Calculated properties

[RPBE on r2SCAN geometries] Mg_Ru substitutional defect in amorphous Ru80P20, site-averaged (remark: not checked against measurements; a learned potential made the glass; other atoms move most in some hops; some hops end in hardly any well; only 2 sites gave a value; sites were chosen for an easy hop of the host's atom): hopping barrier to a neighbouring vacant Ru site = 0.34 eV
[RPBE on r2SCAN geometries] Nb_Ru substitutional defect in amorphous Ru46W28N26, site-averaged (remark: not checked against measurements; a learned potential made the glass; only 2 sites gave a value; sites were chosen for an easy hop of the host's atom): hopping barrier to a neighbouring vacant Ru site = 0.59 eV